DFT results

| Crystal | System | Functional | Remark | d_Ru-N (new bond, product state) [Å] |
|---|---|---|---|---|
| θ-TaN(0001) terminated by a full layer of NH at the next N sites | reaction N-H* + Ru(EtCp)2 → N-Ru(EtCp)* + EtCpH (Ru(EtCp)2 = bis(ethylcyclopentadienyl)ruthenium), 0.89 nm² supercell | r2SCAN+rVV10 | - | 1.82 |
| a-Si3N4 surface at coverages of 4.3 nm⁻² for F and 4.3 nm⁻² for NH | reaction N-H* + RuCp2 → N-Ru(C5H5)* + CpH (RuCp2 = bis(cyclopentadienyl)ruthenium), 1.16 nm² supercell | r2SCAN+rVV10 | its edge-sharing tetrahedra may be unusually reactive; one patch of a glass that a learned potential made; the slab has a lower form | 1.95 |